First-principles data

1. Li$_4$PbSe$_2$I$_2$ (space group P4/mmm), S atom occupying an I lattice site (8-fold site), 1 in 8: PBE (remark: doubtful) total magnetic moment per cell 0.973 μB
2. Sn$_2$SSe$_3$ (space group P-3m1), Nb atom occupying a Sn lattice site (next to 6 Se), 25% Nb: PBE+D3(BJ) (remark: doubtful: the moment doesn't fit the electron count, so bands are partly filled on this k-mesh) total magnetic moment per cell 0.656 μB, highest spin magnetic moment among all atomic sites 0.485 μB
3. W$_4$SSe$_7$ (space group P3m1), Ga atom occupying a W lattice site (site 1 of 4), 1 in 12: r2SCAN+rVV10 (remark: doubtful) total magnetic moment per cell 0.137 μB, highest spin magnetic moment among all atomic sites 0.039 μB
4. zinc-blende AlN, neutral missing N atom, 32-atom cell: PBEsol (remark: doubtful) total magnetic moment per cell 0.001 μB, highest spin magnetic moment among all atomic sites 0.000 μB
5. spinel CdIn$_2$O$_4$, neutral missing In atom, 28-atom cell: PBE total magnetic moment per cell 3 μB, highest spin magnetic moment among all atomic sites 0.374 μB
6. InScO$_3$ (space group P6$_3$/mmc), neutral Sc self-interstitial, 30-atom cell: HSE06 (remark: doubtful) total magnetic moment per cell 0.496 μB, highest spin magnetic moment among all atomic sites 0.081 μB
7. Al$_2$PSb (space group R3m), neutral missing P atom, 28-atom cell: vdW-DF-cx (remark: doubtful) total magnetic moment per cell 0.197 μB, highest spin magnetic moment among all atomic sites 0.010 μB
8. MgSc$_2$GeO$_6$ (space group P2$_1$/c), F atom occupying an O lattice site (site 1 of 3), 1 in 24: r2SCAN+D3(BJ) total magnetic moment per cell 1 μB, highest spin magnetic moment among all atomic sites 0.125 μB
9. Mg$_2$ZnO$_3$ (space group P-6m2), Au atom occupying a Mg lattice site (site 3 of 3), 1 in 16: r2SCAN total magnetic moment per cell 1 μB, highest spin magnetic moment among all atomic sites 0.464 μB
10. WMoO$_6$ (space group P4cc), Ta atom occupying a W lattice site, 1 in 4: LAK (remark: doubtful: the moment doesn't fit the electron count, so bands are partly filled on this k-mesh) total magnetic moment per cell 0.550 μB, highest spin magnetic moment among all atomic sites 0.072 μB
11. Ca$_2$AsCl (space group P3m1), neutral Cl-on-As antisite, under +1.5% of biaxial strain in the (0001) plane (on the ordered crystal's own axes), 36-atom cell: PBEsol (remark: doubtful: the moment doesn't fit the electron count, so bands are partly filled on this k-mesh) total magnetic moment per cell 1.75 μB, highest spin magnetic moment among all atomic sites 0.038 μB
12. Co$_2$NiCu$_2$Al$_5$ (space group P4mm), Si atom occupying an Al lattice site (site 1 of 5), 20% Si: AM05 (remark: doubtful) total magnetic moment per cell 0.138 μB, highest spin magnetic moment among all atomic sites 0.173 μB
13. GaAs, neutral Ga-on-As antisite, 32-atom cell: TASK (remark: doubtful: the moment doesn't fit the electron count, so bands are partly filled on this k-mesh) total magnetic moment per cell 0.889 μB, highest spin magnetic moment among all atomic sites 0.114 μB
14. TaVO$_5$ (space group P2$_1$/m), N atom occupying an O lattice site (site 2 of 5), 5% N: r2SCAN total magnetic moment per cell 1 μB, highest spin magnetic moment among all atomic sites 0.526 μB
15. WMo3S8 (space group P-6m2), Br substituting for S (site 4 of 4), 1 in 24: LDA (remark: doubtful) total magnetic moment per cell 0.001 μB, highest spin magnetic moment among all atomic sites 0.000 μB
16. In$_3$GaP$_4$ (space group P1), neutral missing In atom (site 2 of 3), 32-atom cell: PBE+D3(BJ) (remark: doubtful: the moment doesn't fit the electron count, so bands are partly filled on this k-mesh) total magnetic moment per cell 0.688 μB, highest spin magnetic moment among all atomic sites 0.077 μB